First-principles data

1. cubic Ca3Ga2Si3O12 (space group No. 230): r2SCAN+rVV10 volumetric mass density 4.17 g/cc, energy relative to the most stable decomposition products -34 meV atom⁻¹, E_coh 6.13 eV/atom
2. La2Ni2Ge (space group Immm), compare: mixture: LDA against the same mixture relaxed again energy above the competing phase assemblage in the local-density approximation -10 meV atom⁻¹
3. monoclinic Mg2V4O9 (space group No. 15): r2SCAN meta-GGA theoretical E_g 0.0 eV
4. orthorhombic Ba2ThO4 (space group No. 55): HSE06 hybrid DFT theoretical E_g 4.5 eV
5. manganese metagermanate ilmenite, (0001) slab: the study of adsorption in HSE06+D4 (starting from r2SCAN's structures) ΔE_ads(OH) at the HSE06-D4 level 0.57 eV
6. rhombohedral Ba15PbZr12Ti4O48 (space group No. 160): r2SCANh theoretical E_g 4.1 eV
7. triclinic Pt8AuSn7S8 (space group No. 1): r2SCAN meta-GGA net magnetic moment μ 0.0 Bohr magnetons per atom
8. orthorhombic Fe2Co5Al (space group No. 55): r2SCAN meta-GGA theoretical E_g 0.0 eV
9. half-Heusler TiPtSn (space group F-43m): r2SCAN+rVV10 minimum site-exchange energy of two unlike atoms 2.91 eV
10. La3AlO6 (space group Cmc21): an estimate of Ce³⁺'s light (r2SCAN+U ΔSCF and a learned potential's force constants, scaled to measurement) estimated Ce³⁺ 5d–4f photoluminescence (PL) energy 2.52 eV
11. tetragonal CaZn11 (space group No. 141): RPBE (remark: relaxed again to a volume 9% larger than its try's) *OH adsorption energy ΔE from RPBE -0.91 eV, Cl adsorption energy (RPBE) -1.61 eV, RPBE-calculated ΔE_ads(Cl) − ΔE_ads(OH) -0.703 eV
12. hexagonal gallium(III) nitride: G0W0 from r2SCAN theoretical E_g (G0W0) 3.50 eV; vs experiment: band gap = 3.44 eV (direct)
13. tetragonal YNbSi (space group No. 129): r2SCAN meta-GGA cell volume per atom 21 Å³/atom
14. hexagonal Na2Rh12Si7 (space group No. 174): r2SCAN meta-GGA cell volume per atom 14 Å³/atom
15. monoclinic Co7Al3 (space group No. 12), (1 0 0) slab: r2SCAN meta-GGA workfunction 4.4 eV
16. triclinic magnesium molybdate (space group No. 2), NSP calculation: r2SCAN meta-GGA formation enthalpy -2.5 eV/atom; vs experiment: MgMoO4 (C2/m): formation enthalpy = -341.2 kcal/mol (298 K, EMF)
17. hexagonal Pr2NiGe3 (space group No. 191): r2SCAN meta-GGA formation enthalpy -0.8 eV/atom
18. tetragonal dizinc titanate, (1 0 0) slab: r2SCAN meta-GGA surface energy γ 1.3 J m-2
19. CuBe2GaS4 (space group I-4): HSE06 hybrid DFT cell volume per atom 16 Å³/atom
20. SrGd2BeO5 (space group Pnma), (410) surface: r2SCAN meta-GGA surface energy γ 1.0 J m-2
21. orthorhombic La6Co2Ag (space group No. 71), (1 0 0) slab, NSP calculation: r2SCAN meta-GGA workfunction 2.7 eV
22. cubic Ni24Ge8C (space group No. 221), NSP calculation: r2SCAN meta-GGA volumetric mass density 9.19 g/cc, E_coh 4.75 eV/atom, density of states at the Fermi level 0.509 per eV per atom
23. monoclinic AcSBr (space group No. 14): r2SCAN+rVV10 volumetric mass density 5.70 g/cc, energy relative to the most stable decomposition products 12 meV atom⁻¹, E_coh 5.26 eV/atom
24. 3R-niobium(IV) selenide (space group No. 160): r2SCAN+D3 volumetric mass density 6.23 g/cc, energy relative to the most stable decomposition products -44 meV atom⁻¹, density of states at the Fermi level 0.37 per eV per atom; vs experiment: NbSe2 (P63/mmc): density = 6.3 g/cm³
25. hexagonal Cu7As (space group No. 187): r2SCAN+rVV10 volumetric mass density 9.06 g/cc, energy relative to the most stable decomposition products 33 meV atom⁻¹, E_coh 3.97 eV/atom, density of states at the Fermi level 0.27 per eV per atom; vs experiment: Cu7As (algodonite, orthorhombic): density = 8.6 g/cm³
26. rhombohedral perovskite lanthanum chromium oxide: r2SCAN meta-GGA maximum magnetic moment on an individual atom 2.32 Bohr magnetons, magnetisation μ_0M 0.00 T, lowest energy among non-FM spin configurations, referenced to FM -85 meV per magnetic atom; vs experiment: LaCrO3 (Pnma): ordered moment = 2.45 μB (for Cr, 4.2 K)
27. rhombohedral IGZO (space group No. 160): HSE06 hybrid DFT theoretical smallest direct band-gap energy E_g,dir 2.99 eV, theoretical band-gap energy (incl. SOC) 2.98 eV; vs experiment: ZnInGaO4 (R-3m): band gap = 3.5 eV (single crystal)
28. perovskite PrVO3: HSE06 hybrid DFT (remark: 4f moments left out) maximum magnetic moment on an individual atom 1.49 Bohr magnetons, magnetisation μ_0M 0.00 T, lowest energy among non-FM spin configurations, referenced to FM -23 meV per magnetic atom
29. PaRu2Al (space group P4/mmm): r2SCAN meta-GGA modulus of elasticity in shear 56 GPa, E-modulus 153 GPa
30. Mg4AuHg3 (space group P4/mmm), (111) surface: r2SCAN meta-GGA workfunction 4.0 eV
31. NaNbO3 (space group R3c), start: r²SCAN, carriers: electrons: G0W0 from r2SCAN, with spin-orbit coupling where it matters, averaged at 300 K mean G₀W₀ electron effective mass 1.42 m_0
32. LaMgGa4 (space group P6/mmm): r2SCAN meta-GGA net magnetic moment μ 0.0 Bohr magnetons per atom